At the r²SCAN level, cobalt germanide (Co5Ge3) [Cmmm] (remark: doubtful) shows a volume of 11.6 Å³ per atom.
According to r²SCAN, intermetallic Hf6Co4Cu5Au [Amm2] has a volume of 15.5 Å³ per atom.